Simulation summary

r2SCAN predicts that one chlorine atom introduced into the amorphous Ti42C17N41 structure (mean over cells) (remark: not checked against measurements; the glass itself settled at a saddle, which makes this unsure; an unconverged hop may be higher; leaves out a cell with no converged saddle; a learned potential made the glass) has a zero-point correction to the activation energy of permeation (from Cl2 gas) of 0.03 eV.
r2SCAN gives one bromine atom introduced into the amorphous TaN structure (mean over cells) (remark: not checked against measurements; a saddle's energy may be too low, if the glass itself settled; a cell of the glass isn't fully settled; the settled glass's own saddles weren't calculated, which makes the barrier unsure; a learned potential made the glass) a zero-point correction to the activation energy of permeation (from Br2 gas) of 0.02 eV.